compound & space group & case & theory & result \\
\hline
AgSO4 & P-1 & - & OFR2 & density of states within about 0.4 eV of the Fermi level 0.314 states/eV per atom \\
MgHf$_{2}$N & No. 12 & - & HISS & density of states within about 0.4 eV of the Fermi level 0.343 states/eV per atom \\
TaNbTiSnS8 & P-1 & - & HSE06+D3(BJ) & density of states within about 0.4 eV of the Fermi level 0.339 states/eV per atom; highest zone-centre vibration of the computed cell 368.9 cm⁻¹ \\
W$_{2}$Al & No. 140 & - & HSE06 & density of states within about 0.4 eV of the Fermi level 0.408 states/eV per atom; highest zone-centre vibration of the computed cell 556.9 cm⁻¹ \\
V3Co6ZnGa2 & Immm & - & PBEsol & density of states within about 0.4 eV of the Fermi level 0.735 states/eV per atom; spin polarisation near the Fermi level 45.47 %; shear modulus (Hill average) 90.37 GPa; Young's modulus (Hill average) 238.9 GPa; highest zone-centre vibration of the computed cell 282.4 cm⁻¹; largest spin moment on one atom 0.821 μB \\
BaSr$_{3}$Ni$_{4}$Si$_{4}$ & No. 107 & at 1 GPa & vdW-DF-cx & density of states within about 0.4 eV of the Fermi level 0.675 states/eV per atom \\
A15 Mo$_{3}$Ge & No. 223 & - & r2SCAN & density of states within about 0.4 eV of the Fermi level 0.484 states/eV per atom; shear modulus (Hill average) 127.7 GPa; Young's modulus (Hill average) 327.8 GPa; elastic constant C11 462.2 GPa; elastic constant C12 148.2 GPa; elastic constant C44 111.1 GPa \\
LaRuCoB2 & I-4m2 & - & PBEsol & density of states within about 0.4 eV of the Fermi level 0.482 states/eV per atom \\